DFT results

Calculations on Ir(C<sub>2</sub>H<sub>8</sub>N<sub>2</sub>)(H<sub>2</sub>O)<sub>4</sub>³⁺ (aq) (octahedral, singlet, ligand bound by 2 amine N; ligand, in any protonation state: ethylenediamine) with B3LYP-D4/C-PCM with no outer waters yield a bond length from Ir to the ligand's amine N of 2.057 Å, a shortest bond length from Ir to water of 2.068 Å and a longest bond length from Ir to water of 2.118 Å.